The reaction O-SiH3* + MeOH → O-SiH2(OMe)* + H2 (co-reactant's ligand exchange; following O-H* + SiH3(NiPr2) → O-SiH3* + HNiPr2; the grafted Si is bonded to one O of the surface) on (101)-oriented alpha-cristobalite SiO₂ with a silanol number of 4.9 OH/nm2 (all single silanols) (simulation cell of area 1.63 nm²) was studied in transition-state theory on HSE06-D3(BJ)//r2SCAN+rVV10 with a CCSD(T) cluster correction (remark: r2SCAN+rVV10 missed its lab check on barriers; a higher saddle may lie on the way), where its decadic logarithm of the rate of passage over the barrier (s⁻¹ per empty site) starting from gas at 1 Torr and 100 °C equals -12.2, its decadic logarithm of the rate of passage over the barrier (s⁻¹ per empty site) starting from gas at 1 Torr and 200 °C equals -9.7, its decadic logarithm of the rate of passage over the barrier (s⁻¹ per empty site) starting from gas at 1 Torr and 300 °C equals -8.1, its decadic logarithm of the rate of passage over the barrier (s⁻¹ per empty site) starting from gas at 1 Torr and 400 °C equals -7.0, its decadic logarithm of the unimolecular rate constant (s⁻¹) for reaction of the adsorbed complex at 100 °C equals -10.5 and its decadic logarithm of the unimolecular rate constant (s⁻¹) for reaction of the adsorbed complex at 200 °C equals -6.1.